At the DFT-HSE06 level, Pd2Pt6In in Imm2, no. 44 shows a cell volume per atom of 15.4 A^3/atom.
According to vdW-DF, Ni2GeSi in P21 (remark: doubtful: it relaxed to a cell whose proportions differ from the given one's by over 8%) has a formation energy from the elements of -0.09 eV per atom.
At the TM level, Pb3In2O6 in I4/mmm, no. 139 shows a formation energy from the elements of -1.25 eV per atom.
At the CHGNet 0.3.0 (machine-learned potential) level, Ba2Fe2OSe2H2 in I4/mmm shows a modulus of rigidity (Hill average) of 17.96 GPa, a modulus of elasticity (Hill average) of 48.11 GPa, an elastic tensor component C11 of 95.05 GPa, an elastic tensor component C12 of 57.72 GPa, an elastic tensor component C13 of 38.09 GPa and an elastic tensor component C33 of 45.10 GPa.
According to DFT-HSE06, HgTa2O6 in P42/mnm (+1.5% biaxial strain in the (001) plane) has a cell length a of 4.968 angstrom, a c-axis lattice parameter of 9.429 angstrom, a theoretical density of 9.396 g cm⁻³, a ⟨dNN⟩ of 2.026 angstrom, a shortest center-to-vertex distance in the Ta coordination polyhedron of 1.985 angstrom and a d_max from Ta to its first coordination shell of 2.009 angstrom.
According to DFT-r2SCAN, ordered BaZnGe0.5Sn0.5 in P-6m2, no. 187 (+3% uniaxial strain along [0001]) has a mean density of states in a window of roughly ±0.2 eV centred on EF of 0.261 states/eV per atom and a uniaxial normal stress (compression negative) of 1.750 GPa.
At the DFT-HSE06 level, NaInS2 in I-42d, no. 122 shows a me* of 0.30 mₑ.
At the DFT-HSE06 level, HfTiNbGa in P4mm, no. 99 (on the lattice of HfTiNbSn) shows a mean density of states in a window of roughly ±0.2 eV centred on EF of 0.805 states/eV per atom and a Fermi velocity averaged over the Fermi surface of 3.890 10⁵ m/s.
At the DFT-r2SCAN level, KLaI4 in P4/mmm, no. 123 shows a formation energy from the elements of -1.83 eV per atom.
At the DFT (LDA) level, Ti2PdS6 in P-1, no. 2 shows a computed energy band gap of 0.18 eV.
According to MACE-MPA-0 (machine-learned potential), V7Si in I4/mmm, no. 139 (remark: without LO-TO splitting) has a top zone-centre optical mode of 295 cm⁻¹.
At the DFT-PBEsol level, MgVO2 in C2/m, no. 12 shows a formation energy from the elements of -2.21 eV per atom.